Computed values

## Ca2Y3S6 in C2/m, neutral Xe interstitial, 33-atom cell
SG4 results
average DOS within approximately ±0.4 eV of the Fermi level: 0.228 states/eV per atom

## In6AlAs4Sb3 in #8, Pb substituting for In (site 3 of 6), 1 of 18 replaced
MACE-MPA-0 (machine-learned potential) results
substitutional energy: 0.82 eV

## Ag2ZnSiTe4 in #121, Sb substituting for Si, 1 of 5 replaced
DFT (LDA) results
remark: doubtful
calculated largest gap near E_F: 0.411 eV

## HfS3 in #11, Bi substituting for S (site 3 of 3), 1 of 24 replaced
DFT (LDA) results
remark: doubtful: it includes the strain energy of another functional's geometry
substitutional energy: 4.24 eV

## Ga7As6Sb in #8, neutral As vacancy defect (site 6 of 6), 42-atom simulation cell, with respect to the elemental phases
r2SCAN-L results
remark: doubtful: it includes the strain energy of another functional's geometry
E_form: 3.31 eV

## scheelite LiYF4, (001) facet, slab thickness = 8.0 Å
vdW-DF-cx results
conduction band minimum below the vacuum level: 1.47 eV

## 2H-NbTe2 in #194, two-dimensional crystal, thickness of 3 layers
r2SCAN+D3(BJ) results
cleavage energy: 0.53 J m⁻²

## Mg2SiGeO6 in #12
MACE-MPA-0 (machine-learned potential) results
bulk modulus B_0: 183 GPa

## Ti2Co3NiAl10 in #38
HSE12s results
average volume per atom: 13.4 Å³/atom

## PoSbBr in #156, Ta substituting for Po, 1 of 9 replaced
r2SCAN+D3(BJ) results
total spin magnetic moment of the cell: 1 μB
maximum spin magnetic moment on a single atom: 0.476 μB

## Zr2VCN2 in #156, Mn substituting for vanadium, 1 of 4 replaced
v2-sregTM results
average DOS within approximately ±0.4 eV of the Fermi level: 0.302 states/eV per atom
electron spin polarization in an energy window around E_F: 0.04 %
total spin magnetic moment of the cell: 4.15 μB
maximum spin magnetic moment on a single atom: 2.514 μB

## CaCo3V4O12 in #204
DFT-HSE06 results
remark: doubtful: the run may have ended in a false, metastable or unconverged electronic or spin state
maximum spin magnetic moment on a single atom: 1.102 μB

## Nb14WPt in Cmmm, Mo substituting for Nb (site 3 of 6), 1 in 28
DFT-r2SCAN results
substitutional energy: -0.19 eV

## WAl5 in #182, vanadium substituting for Al (site 1 of 3), 1 of 40 replaced
r2SCAN+SOC results
average DOS within approximately ±0.4 eV of the Fermi level: 0.245 states/eV per atom

## LaPd6Cu6 in #12, neutral Pd vacancy defect (site 2 of 3), 26-atom simulation cell, with respect to the elemental phases
r2SCAN+SOC results
remark: doubtful: it includes the strain energy of another functional's geometry
E_form: 1.45 eV

## Bi2Sb2S3Se3 in #26, two-dimensional crystal, 1 layer thick
r2SCAN+D3(BJ) results
cleavage energy: 0.55 J m⁻²

## LaY3Ga4 in P4/mmm, Pb substituting for Ga, 1 in 16
DFT (LDA) results
average DOS within approximately ±0.4 eV of the Fermi level: 0.560 states/eV per atom

## Hf4C2SiGe in P-6m2, (11-20) surface, 8.1 Å film
DFT-PBEsol results
work function Φ: 3.42 eV

## Sr4SiGeO8 in Cmmm
rSCAN results
remark: doubtful
hole effective mass m_h* harmonically averaged over directions: 1.431 mₑ

## SiGe in C2, neutral Ge vacancy (site 2 of 3), 30-atom cell, Ge-rich
DFT-PBEsol results
E_form: 2.97 eV

## Li3LaAs2, thin (10-10)-oriented layer, about 11 Å thick, with copper in place of the outermost lithium
HSEsol results
calculated band gap: 0.67 eV

## Fe5Co in P-3m1
DFT-HSE06 results
calculated band gap: 0.00 eV

## Ga3AlP3Sb in R3m
DFT-r2SCAN results
average volume per atom: 22.3 Å³/atom

## Ba3V2O8 in R-3m, Al substituting for V, 1 in 4
DFT-r2SCAN results
total spin magnetic moment of the cell: 2 μB
maximum spin magnetic moment on a single atom: 0.602 μB